r²SCAN run on P3 Tc1(100) surface (Pnma), terminated by P over Tc finished: surface energy = 1.7 J/m²
r2SCAN with HSE06 band edges run on chalcopyrite AgGaS2, Ga-on-S antisite defect (Ga_S) (remark: further charges may be stable) finished: transition level above valence band (+3/+1) = 0.17 eV, transition level below conduction band (+3/+1) = 2.08 eV, transition level above valence band (+1/0) = 1.23 eV, transition level below conduction band (+1/0) = 1.02 eV, transition level above valence band (0/-1) = 1.70 eV, transition level below conduction band (0/-1) = 0.55 eV
r²SCAN run on Ag2 O3 Ti1(110) surface (C2/c), terminated by half a layer of Ag over O finished: outer atoms move out from slab middle (Ag) = -0.36 Å
r²SCAN run on B1 Nb1 Ru1(001) surface (Pmma), terminated by B over 2 Ru finished: outer atoms move out from slab middle (B) = -0.28 Å
r2SCAN+rVV10 run on In3 Se3 Te1 (R-3) finished: states at Fermi level with spin-orbit coupling = 0.20 per eV per atom
r²SCAN run on Cu2 Ge1 Si1 Sr1(103) surface (I4mm), terminated by Cu over Si and, on the other side, terminated by Cu over Ge finished: mean surface energy = 0.93 J/m², mean tensile surface stress averaged over directions = -0.3 N/m
r²SCAN run on Nb5 Se8 Sr1(20-1) surface (C2/m), terminated by Sr over Se and, on the other side, terminated by Se over Se and Nb finished: mean surface energy = 0.50 J/m², mean tensile surface stress averaged over directions = -0.2 N/m
r2SCAN with HSE06 band edges run on orthorhombic Ca2Ge, interstitial Ca (Ca_i), in the growth limit that most favours this defect (remark: further charges may be stable) finished: formation energy with Fermi level at valence band top (charge +2) = 1.64 eV, formation energy with Fermi level at valence band top (charge +1) = 2.35 eV, formation energy with Fermi level at valence band top (charge 0) = 3.09 eV
r²SCAN run on Ga3 Nb1 Zr4(100) surface (I4/mcm), terminated by Zr over Ga finished: outer atoms move out from slab middle (Zr) = -0.17 Å
r²SCAN run on Heusler Co2ZrAl(111) surface, terminated by half a layer of Co over Al and, on the other side, terminated by half a layer of Co over Zr finished: mean surface energy = 2.59 J/m², mean tensile surface stress averaged over directions = 2.2 N/m
r²SCAN run on Cs1 O1 S2 V2(102) surface (P4/mmm), terminated by half a layer of V over S finished: outer atoms move out from slab middle (V) = -0.60 Å
r²SCAN run on Mn1 Nb3 S6(10-11) surface (P6322), terminated by S over S, Nb, S and Mn finished: work function = 4.8 eV
r2SCAN+rVV10 run on Cd1 Cs1 Lu1 Te3(021) surface (Cmcm), terminated by half a layer of Lu over Te, from the bulk band edges finished: electron affinity = 2.3 eV
HSE06 run on B0.077Al0.923P (F-43m), substitutionally disordered alloy finished: theoretical band gap with spin-orbit coupling = 2.16 eV, theoretical gap bowing = 1.18 eV
HSE06 run on K1 Na1 S1 (Pnma), interstitial Na (Na_i) finished: transition level above valence band (+1/0) = 3.54 eV, transition level below conduction band (+1/0) = 0.07 eV
r2SCAN with HSE06 band edges run on S4 Sr1 Y2 (Pnma), Pm-on-Y substitution (Pm_Y), growth environment most conducive to this defect, lattice site 4c (0.07, 0.25, 0.39) finished: formation energy with Fermi level at valence band top (charge +2) = 0.39 eV, formation energy with Fermi level at valence band top (charge 0) = 0.03 eV
r2SCAN+rVV10 with HSE06 band edges run on Al1 As3 In2 (I-4m2), As-on-Al antisite defect (As_Al) finished: zero phonon line (electron capture at charge +1) = 0.60 eV, relaxation energy (electron capture at charge +1) = 0.18 eV, mean phonon energy (electron capture at charge +1) = 27 meV, lower bound on the Huang Rhys factor (electron capture at charge +1) = 6.6, classical barrier to nonradiative capture (electron capture at charge +1) = 0.25 eV, emission peak if radiative (electron capture at charge +1) = 0.42 eV
HSE06 run on CsYMo2O8 (P2/c), (100) surface, ending in half a plane of Cs over O, from the bulk band edges finished: ionization potential = 6.0 eV
r²SCAN run on paracostibite (CoSbS), (001) facet, terminated by Sb over Co finished: surface energy = 0.9 J/m²
r²SCAN run on Ba2 Bi2 O5(011) surface (P21/c), terminated by Bi over O, from the bulk band edges finished: ionization potential = 4.1 eV
HSE06 run on Mo1 Te2 (P-6m2), N-on-Te substitution (N_Te), 2h site at (1/3, 2/3, 0.08) finished: transition level above valence band (0/-1) = 0.72 eV, transition level below conduction band (0/-1) = 0.56 eV
DD-RSH-CAM run on Hf2 N2 S1 (P-3m1), vacancy on the S sublattice (V_S) (remark: further charges may be stable) finished: transition level above valence band (+2/+1) = 1.35 eV, transition level below conduction band (+2/+1) = 0.54 eV, transition level above valence band (+1/0) = 1.67 eV, transition level below conduction band (+1/0) = 0.22 eV
r2SCAN+U run on Al1 F6 In1 V1(2-1-14) surface (P312), terminated by F over InAlVF4 finished: outer atoms move out from slab middle (F) = 0.40 Å
r2SCAN with HSE06 band edges run on PtGeSe (Pca21), Sb on Se's site finished: unpaired electrons (charge 0) = 1, unpaired electrons (charge -1) = 0.00